Simulation summary

crystal, symmetry, case, functional, result
trigonal HfTi3Bi2P2, #156, -, BEEF-vdW, electronic density of states near the Fermi level (within about 0.2 eV) 0.396 states/eV per atom
LaAl2Ge2, -, "film with its surfaces parallel to the (11-20) planes, thickness t ≈ 8 Å", DFT-LDA, electronic density of states near the Fermi level (within about 0.2 eV) 0.543 states/eV per atom
Y2ScZr3N6, C2/m, "(010) surface, 9.8 Å film", r²SCAN+SOC, electronic density of states near the Fermi level (within about 0.2 eV) 0.450 states/eV per atom
orthorhombic PrGeSi, #74, -, HSE, electronic density of states near the Fermi level (within about 0.2 eV) 0.359 states/eV per atom; spin polarization P close to the Fermi level 7.28 %; largest on-site spin moment 1.993 μ_B
PtAuAgZn, P4mm, "(110) surface, 6.1 Å film", HSE, electronic density of states near the Fermi level (within about 0.2 eV) 0.307 states/eV per atom
tetragonal ErOs2Si2, #139, "(100) facet, 6.2 Å thin film", GGA-PBEsol, electronic density of states near the Fermi level (within about 0.2 eV) 2.018 states/eV per atom; spin polarization P close to the Fermi level -67.39 %; largest on-site spin moment 2.583 μ_B
orthorhombic SrZn2Al5, #71, -, vdW-DF3-opt2, electronic density of states near the Fermi level (within about 0.2 eV) 0.266 states/eV per atom
cubic Li2MgIn, #225, -, rVV10, electronic density of states near the Fermi level (within about 0.2 eV) 0.310 states/eV per atom; mean Fermi speed 10.05 10⁵ m/s
Ni2Zn2Ge, P-3m1, -, GGA-PBEsol, electronic density of states near the Fermi level (within about 0.2 eV) 0.430 states/eV per atom; Voigt–Reuss–Hill shear modulus 61.80 GPa; VRH Young's modulus 161.8 GPa; elastic stiffness coefficient c11 233.6 GPa; elastic stiffness coefficient c12 116.0 GPa; elastic stiffness coefficient c13 80.89 GPa
monoclinic Ti4MoBi, #12, "(110) facet, 12.9 Å thin film", GGA-PBEsol, electronic density of states near the Fermi level (within about 0.2 eV) 0.945 states/eV per atom
trigonal HfTa3C2As2, #156, "(11-20) facet, 6.6 Å thin film", HISS, electronic density of states near the Fermi level (within about 0.2 eV) 0.315 states/eV per atom
tetragonal Zr2ZnAl, #139, "(100) facet, 4.3 Å thin film", r²SCAN, electronic density of states near the Fermi level (within about 0.2 eV) 1.642 states/eV per atom
tetragonal V8Sn, #139, "(101) facet, 11.5 Å thin film", r²SCAN+SOC, electronic density of states near the Fermi level (within about 0.2 eV) 1.044 states/eV per atom
tetragonal RuS, #129, "isolated sheet, 4L", DFT-LDA, electronic density of states near the Fermi level (within about 0.2 eV) 0.319 states/eV per atom
Heusler ScPd2In, Fm-3m, -, r²SCAN, electronic density of states near the Fermi level (within about 0.2 eV) 0.469 states/eV per atom; mean Fermi speed 6.788 10⁵ m/s
tetragonal Sc5Ru4Au, #123, "(101) facet, 9.4 Å thin film", HSE, electronic density of states near the Fermi level (within about 0.2 eV) 0.459 states/eV per atom